At the HSE06-D3(BJ)//r2SCAN+rVV10 level, the etch step (*O)3SiF + HF(g) + H2O(g) → (*O)2SiF2 + *OH + H2O(g) (HF breaking the Si-O back bond, with H2O as the proton's relay; biaxially strained by +2%) on (101) surface of α-cristobalite SiO₂ with a single-silanol density of 4.9 nm⁻² (1.70 nm² slab model) (remark: r2SCAN+rVV10 missed its lab check on barriers; a higher saddle may lie on the way; a lower path may exist) shows a forward barrier from the adsorbed state of 1.32 eV, a barrier height relative to the separated reactants of 0.03 eV and an activation energy of the reverse reaction starting from the adsorbed products of 0.58 eV.